First-principles data

r2SCAN meta-GGA run on amorphous InGaZnO₄ cooled from the melt at 270 K/ps, O atom (bonded to 1 In, 1 Ga and 1 Zn; 3.31 Å from the defect) at interstitial H (charge -1; as a hydroxyl; nearest metals Ga at 2.4 Å, In at 2.5 Å, Zn at 2.6 Å, In at 2.7 Å and Zn at 2.7 Å) (remark: not checked against measurements; a learned potential made the glass; it may ionize in a larger cell; metals trap two of the electrons, and in HSE06 such forms are almost never as stable as charge +1; includes a lasting rearrangement of the glass; without the cell's charged background, about 0.2 eV higher per unit of positive charge; with the core hole its sign may differ) finished: initial-state O 1s core-level binding energy shift relative to the O average in the defect-free film = 0.25 eV, change in the atom's initial-state O 1s binding energy on introducing the defect = 0.20 eV
r2SCAN ΔSCF run on α-quartz silicon dioxide, Mg_Si–Va_O pair, charge 0, atom: O with 1 Si at 1.55 Å and 1 Mg at 1.82 Å, 1.8 Å from the defect (remark: such values missed their lab check; an unsure alignment) finished: change in oxygen 1s binding energy from its perfect-crystal value = -2.57 eV, initial-state component of the oxygen 1s XPS chemical shift, referenced to the defect-free host = -2.37 eV
RPBE//rev-vdW-DF2 run on surface reaction CHC_ads → C2_ads + H_ads on Ru(0001) with 7.9 × 10¹⁴ cm⁻² of preadsorbed CO, cell cross-section 1.02 nm^2 finished: ETS − EIS, with the adsorbed reactant as initial state = 1.72 eV, reverse activation barrier from the separately adsorbed products = 0.92 eV, transition-state energy relative to that on the clean surface, both referenced to the gas phase = 1.50 eV